Computed values

surface reaction SiH2Cl2_ads → SiH2Cl_ads + Cl_ads on single-crystal Mo(111) | harmonic transition-state theory on rev-vdW-DF2 (remark: this method missed its lab check on barriers; it probably has a faster way to split) | 200 °C forward rate constant, log10(k/s⁻¹): 12.1 | 300 °C forward rate constant, log10(k/s⁻¹): 12.2 | 400 °C forward rate constant, log10(k/s⁻¹): 12.3 | log10(k_rev/s⁻¹) at 300 °C, per site at unit coverages: -6.9 | log10 of the reactive sticking probability at 300 °C: 0.0